DFT results

PBE0-D3(BJ)//ωB97X-D3(BJ) predicts that the gas-phase dissociative ionization e⁻ + Zn(SMe)2 → Zn(SMe)⁺ + SMe + 2 e⁻ (remark: not checked against measurements) has a thermochemical reaction threshold ΔE(0 K) of 10.99 eV.

r2SCAN-D4//ωB97X-D3(BJ) predicts that gaseous Mo(NH3) (name: amminemolybdenum) (remark: a ground state's spin is unsure) has an E_elec(S=2) − E_elec(S=3) of 0.67 eV.

scalar-relativistic ωB97M-V gives an isolated pair of neutral Ag and La atoms (lowest electronic state found, spin-unrestricted) (remark: unlike r2SCAN's) a net number of unpaired electrons at 0.6 Å of 4.

DFT (r2SCAN) gives niobium mononitride (Fm-3m, #225) (stretched along [111], otherwise unconstrained) (remark: in r2SCAN the structure is unstable, or nearly so, even before it's strained) a volume change at 15% tensile strain of 3.0 %, a volume change at 17.5% tensile strain of 3.9 %, a volume change at 20% tensile strain of 4.9 %, a volume change at 22.5% tensile strain of 6.2 %, a volume change at 25% tensile strain of 7.5 % and a volume change at 27.5% tensile strain of 9.0 %.

HSE06 on r2SCAN+rVV10 geometries gives La-doped wurtzite Al0.75Sc0.25N with La on 12.5% of cation sites (zero stress, single Al30Sc12La6N48 SQS, lowest-energy unconstrained switching path found, 48 f.u. reversed) a calculated band-gap energy (at the transition state) of 3.58 eV.

rev-vdW-DF2 gives the Si-terminated MoSi2(10-11) slab (hexagonal bulk structure) with MoOI2 adsorbed a r(Mo–O) within the adsorbate of 2.03 Å.

PBEsol on r2SCAN+rVV10 geometries predicts that a shorted capacitor of wurtzite Al0.67Sc0.33N (0001) between Ti-ended TiN(111) electrodes (8 cation planes thick, ordered alloy with zigzag chains of the rarer cation, rock-salt TiN strained to fit the film, abrupt single-domain model, with 1/3 N removed for each outermost cation at its top interface, polarized toward the top interface) (remark: the same calculation in HSE06 missed its lab check; the electrode is strained by up to 5.6%) has an electron Schottky barrier height with polarization pointing away from the interface of 0.47 eV, a Φ_n (P pointing toward the interface) of 0.40 eV, a depth of the valence-band maximum below the electrode Fermi level (P away from the interface) of 2.33 eV and a hole barrier height for polarization directed toward the interface of 2.40 eV.

a mean-field microkinetic model on rev-vdW-DF2 (worse than guessing on published processes) gives the Ru(CH2CHCHCH2)(PhEt)/purge/O3/purge/H2/purge sequence for thermal ALD of Ru on Ru(10-15) (doses: 10 Pa for 2 s then 100 Pa for 10 s then 100 Pa for 10 s, with 5 s purges, PhEt: ethylbenzene) (remark: this model missed its lab check; every site acts as a step edge in the model; the precursor already loosens a ligand as it lands; the model has no sink for the precursor's carbon, so any that stays limits growth; no sign that the precursor is stable; the precursor may go on decomposing, so the real window may end far lower; the film may be impure; by-products leave only because the model's crowding weakens their binding; the window has gaps) an upper bound of the ALD temperature window, 50–400 °C scan of 400 °C.

harmonic transition-state theory on r2SCAN+rVV10//rev-vdW-DF2 gives splitting of chemisorbed AlHBr into adsorbed AlH and a bromine adatom on Al-terminated Al3Ta(110) (remark: the same calculation in rev-vdW-DF2 missed its lab check on barriers) a log10 of the forward rate coefficient in s⁻¹ at 200 °C of 6.4, a log10 of the forward rate coefficient in s⁻¹ at 300 °C of 7.4, a log10 of the forward rate coefficient in s⁻¹ at 400 °C of 8.2 and a log10 k_b (s⁻¹ per site, unit coverages) at 300 °C of 12.1.

rev-vdW-DF2 with spin-orbit coupling predicts that an AbbA BccB-stacked parallel GaSe bilayer (sites labeled bottom to top, uppercase for anions and lowercase for cations) (remark: not checked against measurements) has a vacuum-aligned VBM (upper-side vacuum as zero, at 0.14 of the Γ-to-K path) of -5.657 eV, a VBM weight on layer 1 from the bottom of 49 %, a VBM weight on layer 2 from the bottom of 51 %, a conduction band edge at Γ with respect to the vacuum level above the slab of -4.304 eV, a layer-resolved CBM weight (layer 1, numbered bottom to top) of 50 % and a layer-resolved CBM weight (layer 2, numbered bottom to top) of 50 %.

r2SCAN on r2SCAN+rVV10 geometries predicts that the K_Li point defect in R3c LiNbO3, located at the 180° domain wall with wall plane (11-20) (Y-wall geometry, charge state 0, defect at (0.25, 0.25, 0.25) in the paraelectric parent's rhombohedral setting, one defect per 82 Å² of wall area) (remark: not checked against measurements) has a migration barrier for the domain-wall step through the defect, easier direction of 0.075 eV, an E_a for the wall step through the defect, harder direction of 0.157 eV, a ΔE_barrier for the DW to pass the defect, overall, easier direction of 0.324 eV, an E_a for domain-wall motion past the defect (overall, hard direction) of 0.325 eV and a DW migration barrier, defect-free, same wall area of 0.214 eV.

DFT (r2SCAN) predicts that an O atom (bonded to 2 Ga and 1 Zn; to 2 Ga without the defect; 3.43 Å from the defect) at an O vacancy holding two H (charge 0; as two H on metals; the missing O was bonded to 2 Ga and 1 Zn; nearest metals Ga at 1.8 Å, Zn at 2.0 Å, Zn at 2.5 Å, Zn at 2.6 Å and Zn at 3.5 Å) in amorphous Ga-Zn oxide (Ga:Zn = 1:2) (remark: not checked against measurements; a learned potential made the glass; includes a lasting rearrangement of the glass; with the core hole its sign may differ) has an initial-state O 1s binding energy relative to the average for oxygen in the defect-free film of -0.44 eV and an initial-state O 1s core-level binding energy shift relative to the same atom in the defect-free structure of 0.44 eV.

PBEsol ΔSCF on r2SCAN+rVV10 geometries gives a surface O atom (bonded to Ga and In, and to O of the adsorbate; 2.3 Å below the adsorbate-free surface's top heavy atom) beside adsorbed atomic O on InGaZnO4 (amorphous, bare surface) (adsorbed at an areal density of 0.86/nm²) (remark: its lab check passed, but had no case like this; one small patch, and a learned potential made the glass; a bond of the surface opens; less sure, as electrons probably drifted into a level that the hole pulls down) a binding energy E_b of the oxygen 1s level with respect to the vacuum level of the surface without adsorbates (calibrated to one measured line) of 538.00 eV and a XPS chemical shift of O 1s from the substrate component of 1.91 eV.

PBEsol ΔSCF on r2SCAN+rVV10 geometries predicts that a surface O atom (bonded to H and 2 Al, and to Zr of the adsorbate; donating 2 H bonds to O; level with the adsorbate-free surface's top heavy atom; one of 3 alike) beside intact adsorbed ZrBr4 on α-Al2O3 (0001) (hydroxylated, bridging OH: 15.3 nm⁻²) (adsorbed at an areal density of 0.73/nm²) (remark: its lab check passed, but had no case like this) has a binding energy E_b of the oxygen 1s level with respect to the vacuum level of the surface without adsorbates (calibrated to one measured line) of 536.04 eV and a XPS chemical shift of O 1s from the substrate component of 1.70 eV.

r2SCAN-D4/SMD//B3LYP-D4 predicts that Si–Si oxidation in SiH2(OH)–Si(SiH3)3 (Si cluster model) by CH3COOOH(aq) (3 additional explicit water molecules, 1 M etchant, stepwise oxidation) (remark: this method missed its lab check; the change with temperature is unreliable) has a log10 k (Eyring, per bond, k in s⁻¹, 80 °C, 1 M etchant) of 3.3.

PBE0-D3(BJ)//ωB97X-D3(BJ) gives the gas-phase dissociative ionization e⁻ + CF2Cl → CFCl⁺ + F + 2 e⁻ (remark: not checked against measurements) a thermochemical reaction threshold ΔE(0 K) of 14.07 eV.